DFT results

Crystal	System	Functional	E_k of SiCl3 normal to the surface (t = 20.59 fs) [eV]	E_k of SiCl3 normal to the surface (t = 44.79 fs) [eV]	E_k of SiCl3 normal to the surface (t = 73.39 fs) [eV]	E_k of SiCl3 normal to the surface (t = 112.99 fs) [eV]	E_k of SiCl3 normal to the surface (t = 189.99 fs) [eV]
H-terminated Si(100)-(2×1) (one H per dimer atom) after addition of 3.4 HCl per nm²	recoil ejection of SiCl3 from the surface, SiCl3 group with 1 Si–Si back-bond and its Si at 1.19 Å below the outermost atom, launched as a whole with 4.373 eV along the outward normal, 1.18 nm² surface cell, T = 0 K, single trajectory	r²SCAN molecular dynamics	3.73	2.66	1.61	0.64	0.17